[BLYP] cubic FeMg2H6 (Fm-3m): lowest optical phonon frequency at Γ (imaginary shown as negative) = -189.6 cm⁻¹
[PET-OMat-S (machine-learned potential)] tetragonal Zn3Ni4 (I4/mmm): lowest optical phonon frequency at Γ (imaginary shown as negative) = 67.06 cm⁻¹